Task: estimate the r²SCAN ΔSCF on r²SCAN+rVV10 geometries result for a surface Hf atom (bonded to 6 O, and to Ru of the adsorbate; 1.9 Å below the adsorbate-free surface's top heavy atom) beside the adsorbed product of the step O-H* + Ru(EtCp)2 → O-Ru(EtCp)* + EtCpH on hydroxylated monoclinic HfO2(-111), with 2.3 terminal OH and 2.3 bridging OH per nm² (coverage 0.76 per nm²) (remark: its lab check passed, but had no case like this; its calibration, in a metal, may not carry over; the product may have lower forms; less sure for a transition metal in a compound).
Answer: Hf 4f7/2 core-electron binding energy (CEBE) from the adsorbate-free substrate's vacuum level on a scale anchored to one measured line 20.98 eV